| compound | space group | case | theory | remark | result | expt. |
|---|---|---|---|---|---|---|
| tetragonal Ba₃Hf₂O₇ (barium hafnium oxide) | I4/mmm | - | r²SCAN0 | - | high-frequency dielectric constant 3.79; frequency of the lowest-lying optic mode at the zone centre 66 1/cm; highest Γ-point phonon frequency including LO–TO splitting 707 1/cm | - |
| triclinic Mn₇(PO₄)₆ | P1̄ | - | r²SCAN+U | - | bulk elastic modulus 76 GPa | - |
| monoclinic Bi₂CoMnO₆ (bismuth cobalt manganese oxide) | C2/c | - | r²SCAN+U | - | formation energy from the elements -1.51 eV atom⁻¹ | - |
| rhombohedral Zr₃TiN₄ (zirconium titanium nitride) | R3̄m | - | r²SCAN | - | r2SCAN square-wire resistivity ρ (w = 8 nm, T = 300 K, any SOC correction included) 31.9 micro-ohm cm; τ_Drude (300 K, r2SCAN, SOC-corrected where applicable) 4.6 fs; phonon-limited electrical resistivity at 77 K from the Ziman formula 2.09 micro-ohm cm; plasma frequency ω_p (r²SCAN, with any spin-orbit correction) 7.03 eV; r2SCAN phonon-limited temperature coefficient of resistivity α at 300 K with any correction for spin-orbit coupling 0.419 % per K; resistivity along the most resistive direction divided by that along the least resistive (r²SCAN, any spin-orbit correction included) 1.06 | - |
| trigonal Ta₂C (tantalum carbide) | P3̄1m | (202̄1) surface plane | r²SCAN | - | surface energy γ 3.32 J m⁻² | - |
| tetragonal Zr₅Zn₄ intermetallic | I4/mmm | - | r²SCAN | - | elastic shear modulus 50 GPa; E-modulus 131 GPa | - |
| chalcopyrite CuGaTe₂ | - | - | phonons at Γ and the response to a field (r²SCAN+rVV10) | - | AMSET input static dielectric constant ε_0 13.4; effective PO phonon energy ħω_PO 25 meV | - |
| tetragonal Cu₂MgSiTe₄ | I4̄2m | - | r²SCAN+rVV10 | - | net magnetization 0.00 μ_B/atom | - |
| tetragonal Pd₅SnTe₂ (palladium tin telluride) | I4/mmm | - | r²SCAN | - | net magnetization 0.00 μ_B/atom | - |
| orthorhombic Mg₂ZnTe₃ (magnesium zinc telluride) | Cmc2₁ | (110) surface plane | r²SCAN+rVV10 | - | valence band maximum below the vacuum level 6.00 eV | - |
| monoclinic Cu₂HgSnSeS₃ | Cm | temperature: 300, mass of: Hg, mass: 112.4 | Boltzmann equation in r²SCAN, with Hg's mass set to 112.4 | without scattering by electrons | κ_l,avg (300 K, BTE, r2SCAN, mass of one element modified) 2.53 W/(m·K); largest principal value of the r2SCAN BTE lattice thermal conductivity tensor at 300 K with the mass of one element artificially altered 2.80 W/(m·K); minimum over directions of the lattice thermal conductivity κ_l at 300 K from r2SCAN Boltzmann transport with mass substitution on one element 2.10 W/(m·K); κ_lat anisotropy ratio (max/min) at 300 K from the r2SCAN phonon BTE with mass substitution on a single element 1.33; κ_lat (avg., isotopically pure, 300 K, r2SCAN-BTE, mass of one element modified) 2.55 W/(m·K); a-axis lattice thermal conductivity κ_lat at 300 K with mass substitution on one element (r2SCAN, phonon BTE) 2.70 W/(m·K) | - |
| tetragonal AgIn₃Sb₂Se₂ | P4̄m2 | - | HSE | - | calculated minimum direct band gap 0.21 eV; calculated E_g (with SOC) 0.00 eV | - |
| SnSbO2Cl | I4mm | - | ensemble Monte Carlo (on r²SCAN's valleys corrected by HSE06) | - | mean electron velocity over the first 50 nm of travel (E = 100 kV/cm) 0.81 10⁷ cm/s; drift velocity of electrons in an electric field of 100 kV/cm 0.84 10⁷ cm/s | - |
| tetragonal Mg₂HgCdS₄ (magnesium mercury cadmium sulfide) | I4̄2m | - | r²SCAN+rVV10 | - | κ_L along a at 300 K (BTE, r2SCAN) 4.33 W/(m·K); component of the lattice thermal conductivity tensor along b at 300 K (DFT-r2SCAN, BTE) 4.33 W/(m·K); phonon thermal conductivity along the c axis at 300 K from r2SCAN Boltzmann transport calculations 1.90 W/(m·K); MFP below which phonons contribute 50% of κ_lat at 300 K (r²SCAN, BTE) 14.4 nm; isotope-pure κ_ph at T = 300 K, averaged over directions (BTE, r2SCAN) 3.58 W/(m·K); 4ph scattering rate Γ_4ph normalised by the total rate for heat-carrying modes at 300 K (BTE with r2SCAN force constants) 25.0 % | - |
| NiAs-type MgS | P6₃/mmc | - | r²SCAN+rVV10 | - | D_calc 2.67 g cm⁻³; ΔE vs. competing phases 32 meV/atom; E_coh per atom 4.11 eV atom⁻¹ | MgS (Fm-3m): cohesive energy 739 kJ/mol, or 3.83 eV per atom (heats of formation); MgS (cubic, Fm-3m): density 2.68 g/cm³ (theoretical density) |
| hexagonal Hf₅Sn₃B (hafnium tin boride) | P6₃/mcm | - | r²SCAN | - | D_calc 11.80 g cm⁻³; ΔE vs. competing phases -50 meV/atom; E_coh per atom 5.90 eV atom⁻¹; DOS(E_F) 0.50 per eV per atom | - |
| tetragonal Ti₂NbBi intermetallic | P4₂/mmc | - | r²SCAN+rVV10 | - | formation energy from the elements -0.13 eV atom⁻¹ | - |
| orthorhombic ZrNiSi (zirconium nickel silicide) | Pnma | - | r²SCAN, from the Fermi surface | - | ⟨ħω_p⟩ 1.19 eV | - |
| hexagonal antiperovskite Ba₃BiN | - | - | HSE | - | calculated minimum direct band gap 1.41 eV | - |
| cubic HgCd₃S₄ (mercury cadmium sulfide) | P4̄3m | - | AMSET without the carriers' screening of phonons (r²SCAN's bands fitted to HSE06's, with spin-orbit coupling) | - | AMSET electron drift mobility at T = 600 K 82 cm²/Vs; AMSET-calculated power factor (PF) at 600 K, maximised over electron concentration 2.9 μW/(cm K²); AMSET thermopower at n = 10¹⁹ cm⁻³ and T = 600 K -163 μV K⁻¹; peak n-type ZT at 600 K with an assumed lattice thermal conductivity 0.15; AMSET-calculated n-type mobility at 600 K along the axis with the second-highest mobility 82 cm²/Vs; Fröhlich scattering rate for electrons in the pristine material at 600 K 123.1 per ps | - |
| zeta-Ti₄N₃ | - | - | isotropic Eliashberg theory in r²SCAN | - | isotropic Migdal–Eliashberg critical temperature 2.7 K | - |
| rhombohedral Pb₂TeS | R3̄m | - | r²SCAN | - | atomic volume 30.5 Å³/atom | - |
| cubic Ti₃Cu₂O (titanium copper oxide) | P4₁32 | (110) surface plane | r²SCAN+rVV10 | - | surface energy γ 2.29 J m⁻² | - |
| orthorhombic K₂Pd₂Sn intermetallic | Immm | spin-orbit: if heavy | the Boltzmann equation for a metal (r²SCAN, scaled by Ziman's formula, with PBEsol's spin-orbit correction) | - | r2SCAN Ziman electron-phonon resistivity at 77 K, SOC-corrected where applicable 6.47 micro-ohm cm | - |